Simulation summary

formula, symmetry, case, theory, remark, result
LaPdAuSn2(100) surface, P4/nmm, slab thickness = 9.2 Å, DFT (PBEsol), -, density of states within about 0.2 eV of the Fermi level 0.589 states/eV per atom
SnGe8Si3, Pm, "neutral Va_Ge (site 5 of 8), pure-element reservoirs, 24-atom supercell", DFT (LDA), doubtful: it includes the strain energy of another functional's geometry, formation energy 1.54 eV
Nb3WCr8, P3m1, "vanadium-on-Nb substitution (next to 12 Cr, 3 Nb and 1 W), substitution level 1/9", DFT (PBEsol), -, density of states within about 0.4 eV of the Fermi level 1.217 states/eV per atom
LaRhNiSnAs(100) surface, P4/nmm, slab thickness = 6.4 Å, vdW-DF-cx, doubtful: the cell's symmetry or starting geometry may have kept it from a lower structure, work function 3.64 eV
Rh2ZnB(110) surface, Cmcm, slab thickness = 13.9 Å, DFT (r2SCAN), -, work function 4.19 eV
Au2Ag, I41/amd, "neutral Ag interstitial, 24-atom cell, Ag-rich", hybrid DFT (HSE06), doubtful: it includes the strain energy of another functional's geometry, formation energy 4.26 eV
ScInAl, -, "(11-20) film, ≈14 Å thick, Al → Mg substitution at the outermost Al sites", hybrid DFT (HSE06), -, density of states within about 0.2 eV of the Fermi level 0.400 states/eV per atom
Cs3KCl4, Cmmm, "neutral Cs-on-K antisite, 32-atom cell, from the pure elements", DFT (PBEsol), -, formation energy -0.15 eV
Co3Ni2, R-3m, -, MACE-MPA-0 (machine-learned potential), -, bulk modulus 205 GPa
Ca3Cu2O4Br2, I4/mmm, "neutral Va_Ca (8-fold site), pure-element reservoirs, 33-atom supercell", DFT (r2SCAN), doubtful: it includes the strain energy of another functional's geometry, formation energy 6.98 eV
W5Cr(100) surface, C2/m, slab thickness = 9.3 Å, MS-B86bl, -, density of states within about 0.2 eV of the Fermi level 0.697 states/eV per atom
Ba2VPO7, Cm, -, vdW-DF3-opt1, -, calculated widest gap near the Fermi level 3.425 eV; calculated gap between filled and empty levels 3.425 eV
Ta3WMo2, P4/mmm, -, DFT (r2SCAN), -, lattice constant a 3.220 Å; lattice constant c 9.654 Å; density 15.24 g/cm³; mean distance to the nearest neighbour 2.786 Å; shortest distance between two atoms 2.783 Å
Ca3Sc2HfAs6, C2/m, -, DFT (r2SCAN), -, lattice constant a 6.880 Å; lattice constant b 11.92 Å; lattice constant c 7.151 Å; density 5.011 g/cm³; mean distance to the nearest neighbour 2.786 Å; β of the conventional cell 108.7 °
CaYIr4, F-43m, "Lu_Y, substitution level 1/4", vdW-DF-cx, doubtful: it includes the strain energy of another functional's geometry, substitution energy 0.08 eV
Sr5Ga2Bi, Fmmm, "Al_Ga, substitution level 1/8", hybrid DFT (HSE06), -, substitution energy 0.51 eV